HfSiO₄ in I4₁/amd, #141, La(Hf)–P(Si) center, charge +1, spin 1/2, about C2v symmetry, nucleus: O with 1 Si at 1.62 Å, 1 Hf at 2.15 Å and 1 La at 2.43 Å, with the most spin, mean of 2 alike | HSE06 hybrid DFT | p-orbital spin population in the atom's PAW sphere: 0.149 electrons
amorphous InGaZnO_x (In/Ga/Zn molar ratio 1/2/1), Zn atom (neighbours O at 2.01, 2.04 and 2.13 Å; H at 1.76 Å; nearest metal Ga at 2.69 Å; 1.72 Å from the defect) at an O vacancy holding one H (charge 0; as H on metal; the missing O was bonded to 2 Ga and 1 Zn; nearest metals Zn at 1.7 Å, Ga at 1.9 Å, Ga at 1.9 Å, Ga at 3.1 Å and Zn at 3.3 Å) | HSE06 on r2SCAN geometries (remark: not checked against measurements; a learned potential made the glass; it may ionize in a larger cell; the isotropic part lacks core polarization; this form is never the stable one in HSE06) | isotropic ⁶⁷Zn hyperfine coupling constant: 155 MHz | smallest-magnitude principal value of the ⁶⁷Zn hyperfine tensor: 146 MHz | ⁶⁷Zn hyperfine coupling A_yy (intermediate-magnitude principal value): 148 MHz | principal value of A(⁶⁷Zn) with the largest magnitude: 170 MHz
a-Al₃O₃N, one triplet O2 molecule, at one cell's bottleneck, centred 1.4 Å from the nearest atom of the undisturbed glass, closest contact O to Al 2.03 Å | r2SCAN on r2SCAN+rVV10 geometries (remark: not checked against measurements; a learned potential made the glass; bonds of the glass change; the search can miss sites where the gas takes an electron or reacts; for the intact gas, which may also react with the glass; the gas reacts beyond the saddle; the gas is partly an ion, which semilocal DFT favours; some of the gas's spin passes to the glass; another electronic state may be lower) | E_a for diffusion (highest transition state on the easiest route through the glass vs. the most stable site): 3.08 eV
bixbyite In₂O₃ in Ia3̄, #206, point defect Mn(In), C2-symmetric In site, charge +1, 3 unpaired electrons, no free-carrier scattering, 1e20 defects/cm³ | HSE06 (partly with r2SCAN force constants) + T-matrix and Boltzmann transport (remark: the same calculation in r2SCAN missed its lab check on dopants that give free carriers; the defect's scattering is probably a little low; leaves out scattering by the defect's spin or reorientation) | mean phonon relaxation rate due to defect scattering at 0.5 THz: 0.015 ns⁻¹ | mean phonon relaxation rate due to defect scattering at 1 THz: 0.26 ns⁻¹ | mean phonon relaxation rate due to defect scattering at 1.5 THz: 1.3 ns⁻¹ | mean phonon relaxation rate due to defect scattering at 2 THz: 4.5 ns⁻¹ | mean phonon relaxation rate due to defect scattering at 3 THz: 42 ns⁻¹ | mean phonon relaxation rate due to defect scattering at 4 THz: 56 ns⁻¹
germanium vacancy near the interface of SiO₂ with the (001) surface of relaxed Si₀.₂₅Ge₀.₇₅, 6.1 Å into the Si0.25Ge0.75 from interface 2, at a site bonded to 3 Ge + 1 Si, Fermi level at the VBM of Si0.25Ge0.75, against Ge | HSE06 hybrid DFT (remark: one site in one model; not checked against measurements) | formation energy for a defect charge of 0: 3.56 eV | formation energy for a defect charge of -1: 3.74 eV | formation energy for a defect charge of -3: 5.16 eV | formation energy for a defect charge of -4: 6.26 eV
short-circuited capacitor of (100)-oriented tetragonal ZrO₂ (space group P42/nmc) with (110)-oriented iridium electrodes, 8 cation planes thick, clamped to the polar phase's lattice, pseudocubic indices, fourfold axis in the plane along the polar phase's long axis, fcc Ir strained to fit the film, abrupt single-domain model | PBEsol with a finer k-mesh on r2SCAN+rVV10 geometries (remark: not checked against measurements) | E(capacitor) − E(same capacitor, polar film): 37 meV per formula unit
polar orthorhombic (Pca21) HfO2 with Be on 3.12% of the cation sites and compensating vacancies on 1.56% of the O sites, clamped to the polar phase's (111) plane at 0% biaxial strain, in its own lowest orientation, one quasi-random Hf31BeO63 cell | GGA-PBEsol (remark: not checked against measurements) | smallest pseudocubic lattice constant: 5.023 angstrom | b_pc (a_pc ≤ b_pc ≤ c_pc): 5.030 angstrom | longest cell edge in the pseudocubic setting: 5.236 angstrom
gas-phase reaction Pt(CH₂CHCH₂)₂ + SiH₃N(CH₃)₂ → Pt(CH₂CHCH₂)(N(CH₃)₂) + SiH₃CH₂CHCH₂ | PW6B95-D3(BJ)//ωB97X-D3(BJ) (remark: not checked against measurements) | 298 K enthalpy of the transition structure for elementary step 1 of 2 on the singlet PES relative to infinitely separated reactants: 92.5 kJ/mol